Computed values

We ran r2SCAN on tetragonal Ga1 Ni3 Sn4 Y2 (space group P-4m2) and found that its interband ε2 (3 eV) is 15 and its interband ε2 (5 eV) is 9.8. We ran r2SCAN on tetragonal Ag1 Pd2 Zn3 (space group P4/mmm) and found that its interband ε2 (3 eV) is 6.4 and its interband ε2 (5 eV) is 5.7. When hexagonal C3 Hf4 Zn1 (space group P63/mmc) is calculated with r2SCAN, the interband ε2 (3 eV) is 12 and the interband ε2 (5 eV) is 8.0. We ran r2SCAN on orthorhombic Co1 Ti2 Zr1 (space group Cmcm) and found that its interband ε2 (3 eV) is 19 and its interband ε2 (5 eV) is 8.3. We ran r2SCAN on orthorhombic Ga1 Ti2 Zn3 (space group Pmm2) and found that its interband ε2 (0.5 eV) is 34, its interband ε2 (0.75 eV) is 33, its interband ε2 (1 eV) is 34, its interband ε2 (1.25 eV) is 30, its interband ε2 (1.5 eV) is 23 and its interband ε2 (2 eV) is 15. We ran r2SCAN on tetragonal Bi1 Pd6 Te1 (space group P4/mmm) and found that its interband ε2 (0.5 eV) is 78, its interband ε2 (0.75 eV) is 42, its interband ε2 (1 eV) is 29, its interband ε2 (1.25 eV) is 20, its interband ε2 (1.5 eV) is 27 and its interband ε2 (2 eV) is 29. When tetragonal La7 Ni16 (space group I-42m) is calculated with r2SCAN, the interband ε2 (3 eV) is 18 and the interband ε2 (5 eV) is 8.7. We ran r2SCAN on LaMg5Pt2 (space group Immm) and found that its interband ε2 (3 eV) is 6.6 and its interband ε2 (5 eV) is 3.8.